amorphous InGaZnO4 of low density (4.75 g/cm³), Zn atom (bonded to 3 O; 3.62 Å from the defect) at an O vacancy holding one H (charge +1; as H on metal; the missing O was bonded to 3 In; nearest metals In at 2.0 Å, In at 2.2 Å, In at 2.3 Å, Ga at 3.2 Å and Zn at 3.6 Å) by r2SCAN meta-GGA (remark: not checked against measurements; a learned potential made the glass; without the cell's charged background, about 0.2 eV higher per unit of positive charge; with the core hole its sign may differ) => Zn 1s BE shift (initial state only) vs. mean Zn BE of the defect-free film 0.72 eV, change in the atom's initial-state Zn 1s binding energy on introducing the defect 0.13 eV